DFT results

At the r2SCAN+rVV10 level, the hydrogen interstitial (H_i) in the vicinity of the monolayer WS₂/a-HfO₂ interface (5.6 Å inside a-HfO₂ from interface 2, coordinated by 1 O (q = +1) or 3 Hf (q = -1)) (remark: one site in one model; one charge is only metastable; the H stays a proton, with its electrons on the stack's own atoms; its depth differs with its charge; the same calculation in HSE06 missed its lab check) shows a transition level above valence band of monolayer WS2 (+1/0) of 4.27 eV.